First-principles data

Within RPBE//rev-vdW-DF2, the reaction AlCpCl2* → AlCpCl* + Cl* on Al-terminated θ-CuAl2(001) (remark: the saddle has no imaginary mode on a rigid slab) is found to have an activation barrier from the adsorbed reactant of 0.83 eV and an energy of the transition state relative to the gas-phase reactant of 0.05 eV.

A pair made of P substituting for Si and O substituting for N (PSi–ON) in beta-silicon nitride (charge state +1, total spin 1/2, N site with CN = 3 (avg. N–Si 1.73 Å), point group ≈ Cs) was studied in r2SCAN on HSE06 geometries (remark: this charge is never the stable one), where its net spin on all the N atoms equals 0.45 electrons, its net spin on all the O atoms equals 0.00 electrons, its net spin on all the P atoms equals 0.53 electrons and its net spin on all the Si atoms equals 0.03 electrons.

Within r2SCAN-D4/SMD//B3LYP-D4, Si-O bond breaking by F⁻(aq) in SiO₂ modeled as a Si(OH)₃-OSiH₃ cluster (no further explicit waters, etchant at 1 mol/L, associative path) (remark: this method missed its lab check; the change with temperature is unreliable; with so few waters the separated reactants lie too high, so the etchant seems too reactive) is found to have a log10 of the Eyring rate per bond in s⁻¹ (80 °C, 1 mol/L of etchant) of 7.2.

gaseous HCNH (name: iminomethyl radical) was studied in binary-encounter-Bethe (BEB) theory on Hartree-Fock orbitals with an ωB97M-V threshold (remark: not checked against measurements), where its total electron-impact ionization cross section at 70 eV equals 4.24 Å², its total electron-impact ionization cross section at 100 eV equals 4.19 Å², its total electron-impact ionization cross section at 200 eV equals 3.40 Å², its total electron-impact ionization cross section at 500 eV equals 2.02 Å² and its total electron-impact ionization cross section at 1000 eV equals 1.23 Å².

Within ωB97X-D3(BJ), the gas-phase reaction SiH₂I₂ + N₂H₄ → SiH₂INHNH₂ + HI is found to have an activation entropy at 298 K and 1 bar (from separated reactants, singlet path) of -163.8 J/(mol K) and a zero-point contribution to the activation enthalpy (from separated reactants, singlet path) of -0.3 kJ/mol.

the reaction N2H4* → 2 NH2* on Rh(111) precovered with 4.0 Cl per nm² (1.01 nm² cell) was studied in RPBE//rev-vdW-DF2 (remark: any barrier to entering the layer is left out), where its energy of the transition state relative to the gas-phase reactant equals -0.11 eV.

Within PBEsol, polar o-ZrO₂ with 9.38% of the cations replaced by Sr and 4.69% of the O sites left vacant as compensation (fully relaxed (zero stress), one Zr₂₉Sr₃O₆₁ SQS realization, single ferroelectric domain, Voigt axes 1 ∥ long lattice vector and 3 ∥ P counted from fluorite) (remark: not checked against measurements) is found to have an elastic constant C11 of 279 GPa, an elastic constant C22 of 321 GPa, an elastic constant C33 of 329 GPa, an elastic constant C23 of 119 GPa, an elastic constant C13 of 110 GPa and an elastic constant C12 of 122 GPa.

Within ωB97M-V//ωB97X-D3(BJ), the unimolecular decomposition AlH₂F⁻ → H⁻ + AlHF in vacuum (remark: not checked against measurements) is found to have a dissociation energy at 0 K of 3.09 eV.

The (111) intrinsic stacking fault in BN (boron nitride) in F4̄3m (2% in-plane biaxial tension (strain), periodic images 48 Å apart) was studied in TASK on r2SCAN geometries (remark: not checked against measurements; a shift away from the gap comes only from the repetition), where its calculated band gap narrowing equals -0.037 eV, its valence band edge relative to the perfect crystal's equals -0.005 eV and its conduction band edge relative to the perfect crystal's equals 0.032 eV.

Within PBEsol, S at the Σ5 (001) twist grain boundary in bcc Mo (one solute atom per 0.99 nm²) (remark: only its sign in r2SCAN was checked against measurements) is found to have a Rice-Wang change in the work of separation per solute atom (negative if embrittling) (solute at its most stable site on either fracture surface) of -2.19 eV.

single W atom on free-standing monolayer 1H-MoSe₂ with a V_MoSe6 vacancy complex (one Mo and its six Se neighbours missing) (adsorbed state, 74-atom supercell of the sheet) was studied in HSE06+rVV10 on r2SCAN+rVV10 geometries, where its highest filled level relative to the vacuum (on the atom's side) equals -5.64 eV and its lowest empty level relative to the vacuum (on the atom's side) equals -4.53 eV.

Within HSE06, H-decorated O vacancy near the interface of amorphous SiO₂ on amorphous InGaZnO₄ (interface model 2) (depth in a-InGaZnO₄ = 2.1 Å, relative to interface 2) (remark: one site in one model; one charge is only metastable; the glass itself may hold the carrier; the passivant doesn't stay bonded at the defect; its depth differs with its charge; this method missed its lab check) is found to have a transition level above valence band of amorphous InGaZnO4 (+3/+1) of 3.06 eV.

Within rev-vdW-DF2, the reaction Ru(C2H5)Cp(CO)2* + O* → Ru(cyclo[CCHCHCHCH])(C2H5)(CO)2* + OH* on Ru(0001) is found to have a C-H distance in the transition state (breaking bond) of 1.41 Å, a H-O distance in the transition state (forming bond) of 1.25 Å, a magnitude of the transition state's imaginary frequency (rigid slab) of 1347 cm-1, a net Bader charge on the adsorbate in the transition state of -1.65 e and a zero-point correction to the forward barrier of -0.19 eV.

Within rev-vdW-DF2//r2SCAN+rVV10, aminated monoclinic HfO₂(001) (3.8 bridging NH₂/nm², 3.8 bridging OH/nm²) after adsorption of 3.8 HCl/nm² (cell area 1.05 nm²) (remark: a rebuilt layer, which a real surface needn't reach; the starting surface has a lower form) is found to have a shift of the vacuum level from the unmodified surface (against the potential deep in the slab) of -0.05 eV.

Within ωB97M-V//ωB97X-D3(BJ), gaseous Ru(CO)2(NCMe) (name: (acetonitrile)dicarbonylruthenium) (remark: not checked against measurements) is found to have an adiabatic ionization energy of 6.13 eV.

A Hf atom (bonded to 7 O at 2.04 to 2.27 Å; bonded to the added O; 3.2 Å into the amorphous HfO2 from the electrode's outer plane) at interstitial O (1.5 Å into the amorphous HfO2 from the electrode's outer plane) in a stack of amorphous HfO₂ film with TiN(001) top and bottom electrodes and 5.2 × 10¹⁴ cm⁻² of extra oxygen was studied in r2SCAN ΔSCF (remark: atoms' shifts narrowly missed their lab check; one small model of the interface; the stack has a lower, rebuilt form; includes a wider rearrangement of the stack; atoms move off their sites; the shift's zero is unsure by a few tenths of an eV; the frozen core made Hf's shifts 21% too large in test molecules), where its core-level Hf 4f binding-energy shift (relative to the mean line 3 to 5.5 Å from the metal in the amorphous HfO2 without the defect) equals -0.27 eV.